Simulation summary

chalcopyrite BeSiAs2 in I-42d, #122; derived from diffusion Monte Carlo on cohesion (with LDA's fixed nodes) and from the RPA on formation and cohesion (on r²SCAN's orbitals); RPA underestimate of E_coh 0.12 eV atom⁻¹